First-principles data

Compound  Space group  Theory  Remark  Harmonic mean of the directional hole effective masses [m₀]
rhombohedral O6 Sb1 Sc1 Zn2  R3  HSE12s  doubtful  3.624